[r²SCAN] ScTiCu4Al2 [Fddd], Hf_Sc, 1 in 4: cell length a = 8.573 Å, lattice parameter b = 8.575 Å, c-axis lattice parameter = 12.15 Å, ⟨d⟩ from the doped site to its 14 NNs = 2.829 Å, relative variation of the volume per atom = 0.042 %
[r²SCAN] ordered ScP0.5Sb0.5 [P4/mmm]: cell length a = 3.975 Å, c-axis lattice parameter = 5.629 Å, calculated density = 4.531 g/cc, average nearest-neighbor distance = 2.810 Å, mean bond length at the P site for 6-fold coordination = 2.812 Å
[r²SCAN] Ti4Mo2Si5 [C2/c]: cell length a = 9.213 Å, lattice parameter b = 16.46 Å, c-axis lattice parameter = 5.017 Å
[r²SCAN] BaZnO2 [Pnma], N_O (3-fold site), 1 in 16: cell length a = 6.025 Å, lattice parameter b = 3.500 Å, c-axis lattice parameter = 12.42 Å, ⟨d⟩ from the doped site to its 3 NNs = 2.040 Å, relative variation of the volume per atom = 0.332 %
[r²SCAN] KPbBi [P63mc]: cell length a = 4.688 Å, c-axis lattice parameter = 12.65 Å, calculated density = 6.282 g/cc, average nearest-neighbor distance = 3.244 Å, minimum atomic pair distance r_min = 3.086 Å
[HSE] 3R-ScCuO2: cell length a = 3.223 Å, c-axis lattice parameter = 17.05 Å, calculated density = 4.563 g/cc, average nearest-neighbor distance = 1.903 Å, minimum atomic pair distance r_min = 1.832 Å [experiment: a = 3.22, c = 17.099 Å (delafossite)]
[rVV10] CrSeBr [Pmmn]: cell length a = 3.668 Å, lattice parameter b = 5.090 Å, c-axis lattice parameter = 7.768 Å, calculated density = 4.829 g/cc, average nearest-neighbor distance = 2.543 Å, average interlayer distance d = 7.768 Å
[r²SCAN] BaIrGa2 [P6_3/mmc]: cell length a = 4.307 Å, c-axis lattice parameter = 11.81 Å